Calculated properties

* ordered Sc3Sn0.5Si0.5O (Fm-3m, No. 225): HSE volume per atom 16.6 Å^3/atom
* ordered Sc0.5Ga0.5N (P4mm, No. 99), same cell size and shape as ScAlN2: M06-SX theoretical direct band gap 1.716 eV